First-principles data

According to r²SCAN+U, a (100)-oriented surface of SrMnO$_{4}$B (space group Pnma) (outermost layer O, subsurface B) has a half the trace of the surface stress tensor (tensile positive) of -0.1 N/m.
According to DFT-r2SCAN, a (10$\bar{1}$1)-oriented surface of YbRbO$_{2}$ (space group R$\bar{3}$m) (outermost layer a half layer of Rb, subsurface O) has a half the trace of the surface stress tensor (tensile positive) of 0.5 N/m.
At the DFT-r2SCAN level, the (1 1 0) facet of KZn(HPO4)(H2PO4)·H2O (space group P-1, no. 2) (terminated by H (out of HO) over H (out of HO), O (out of HO), K, O (out of HO) and H2PO) shows a half the trace of the surface stress tensor (tensile positive) of 0.2 N/m.
According to DFT-r2SCAN, a (0001)-oriented surface of hexagonal NbSi$_{2}$ (outermost layer NbSi$_{2}$, subsurface NbSi$_{2}$) has a half the trace of the surface stress tensor (tensile positive) of 3.7 N/m.
At the DFT-r2SCAN level, the (100) surface of AlCr4Se8 (space group F-43m) (ending in 2 Se over Cr2Se2) shows a half the trace of the surface stress tensor (tensile positive) of 0.9 N/m.
According to r²SCAN+rVV10, the (210) surface of rock-salt PbSe (space group Fm-3m) (ending in half a plane of PbSe over PbSe) has a half the trace of the surface stress tensor (tensile positive) of 0.2 N/m.
At the DFT-r2SCAN level, the (0001) surface of hexagonal ErH3 (outermost layer 3 H, subsurface H) shows a half the trace of the surface stress tensor (tensile positive) of 1.4 N/m.
According to DFT-r2SCAN, a (001)-oriented surface of Ga$_{2}$ZnMg$_{8}$ (space group C2/m) (outermost layer Mg, subsurface Ga) has a half the trace of the surface stress tensor (tensile positive) of 1.0 N/m.
At the DFT-r2SCAN level, a (001)-oriented surface of RuSnS (space group P2$_{1}$/c) (outermost layer Sn, subsurface S) shows a half the trace of the surface stress tensor (tensile positive) of -0.3 N/m.
According to DFT-r2SCAN, the (110) surface of CrNiB3 (space group Cmcm) (ending in half a plane of Cr over half a plane of Cr and Ni) has a half the trace of the surface stress tensor (tensile positive) of -0.4 N/m.
According to DFT-r2SCAN, a (130)-oriented surface of Zr$_{3}$AsN (space group Cmcm) (outermost layer As, subsurface Zr) has a half the trace of the surface stress tensor (tensile positive) of 2.2 N/m.
At the DFT-r2SCAN level, a (10$\bar{1}$0)-oriented surface of GaFeLa$_{3}$S$_{7}$ (space group P6$_{3}$) (outermost layer a half layer of Fe, subsurface 2 S) shows a half the trace of the surface stress tensor (tensile positive) of -0.3 N/m.
According to r²SCAN+U, the (001) surface of AgFe2Mo3O12 (space group P-1) (ending in 2 O over O and FeO) has a half the trace of the surface stress tensor (tensile positive) of 0.8 N/m.
According to r²SCAN+rVV10, the (100) surface of CdZnSe2 (space group Pmn21) (ending in CdZnSe2 over CdZnSe2) has a half the trace of the surface stress tensor (tensile positive) of 0.4 N/m.
At the DFT-r2SCAN level, a (101)-oriented surface of Ag$_{5}$PO$_{4}$Se (space group P4/nmm) (outermost layer 2 O, subsurface O) shows a half the trace of the surface stress tensor (tensile positive) of 0.4 N/m.
According to DFT-r2SCAN, a (101)-oriented surface of CoMn$_{3}$ (space group I4/mmm) (outermost layer a half layer of Mn, subsurface Mn, Mn and Co) has a half the trace of the surface stress tensor (tensile positive) of 1.2 N/m.
According to DFT-r2SCAN, a (112)-oriented surface of SnPt$_{5}$Si (space group P4/mmm) (outermost layer 2 Pt, subsurface PtSnSi) has a half the trace of the surface stress tensor (tensile positive) of 3.4 N/m.
At the DFT-r2SCAN level, a (100)-oriented surface of Al$_{3}$NiY (space group Pnma) (outermost layer Y, subsurface Al) shows a half the trace of the surface stress tensor (tensile positive) of 1.8 N/m.
At the DFT-r2SCAN level, a (001)-oriented surface of NiFe (space group C2/m) (outermost layer Fe, subsurface Ni) shows a half the trace of the surface stress tensor (tensile positive) of 1.2 N/m.
According to r²SCAN+rVV10, the (100) surface of In4AsP3 (space group P-43m) (ending in half a plane of AsP over 2 In) has a half the trace of the surface stress tensor (tensile positive) of 1.2 N/m.
At the DFT-r2SCAN level, a (110)-oriented surface of GaDy$_{3}$S$_{6}$ (space group Cmc2$_{1}$) (outermost layer S, subsurface Dy) (remark: 4f levels left out) shows a half the trace of the surface stress tensor (tensile positive) of 0.5 N/m.
According to r²SCAN+rVV10, the (113) surface of In2SnBi2 (space group C2/m) (ending in SnBi over In) has a half the trace of the surface stress tensor (tensile positive) of 0.6 N/m.
At the DFT-r2SCAN level, a (110)-oriented surface of AgCu$_{4}$Zr (space group F$\bar{4}$3m) (outermost layer a half layer of Cu, subsurface ZrCu$_{2}$Ag) shows a half the trace of the surface stress tensor (tensile positive) of 1.8 N/m.
At the DFT-r2SCAN level, the (100) surface of CuAl2AsSe2 (space group I-4m2) (ending in CuAl2AsSe2 over CuAl2AsSe2) shows a half the trace of the surface stress tensor (tensile positive) of 0.8 N/m.